First-principles data

ScOs3B4 (scandium osmium boride) [Cmcm] by r²SCAN (remark: metallic, and in good metals electrons carry most of the heat) → bulk/shear modulus ratio 1.65, compressional wave velocity 6.58 km/s, sound velocity vT (shear mode) 3.81 km/s, average sound velocity 4.23 km/s, Debye characteristic temperature 572 K, minimum lattice thermal conductivity κ_min 1.6 W/m·K
Cs2Zn3Se4 (cesium zinc selenide) [Ibam] by HSE → theoretical direct band gap 3.38 eV, theoretical Eg (with SOC) 3.23 eV, theoretical lowest direct energy gap with spin–orbit effects 3.23 eV
RaIrF6 (radium iridium fluoride) [R-3m] by r²SCAN → magnetization M 0.12 μB/atom
KN2P [I-42d] by r²SCAN → electric field gradient Vzz at N 6.80 ×10²¹ V/m², asymmetry parameter η of the N EFG tensor 0.04, magnitude of the N quadrupole coupling constant 3.36 MHz, highest pure quadrupole resonance frequency of nitrogen 2.55 MHz
intermetallic Ti2TaCu [P4/mmm] by r²SCAN → Ti 3d contribution to N(EF) in states per eV per Ti atom 1.38, Ta 5d contribution to N(EF) in states per eV per Ta atom 0.52, Cu 3d contribution to N(EF) in states per eV per Cu atom 0.12
RaCuCmO2(BO3) [P4bm] by r²SCAN+U → total magnetization 0.00 μB per formula unit
Ge2La6N [P2_1/c] by r²SCAN → formation energy per atom -0.83 eV per atom
ScPd6Cu5 [Cmmm] by r²SCAN → ε2^inter(3 eV) 13, ε2^inter(5 eV) 6.2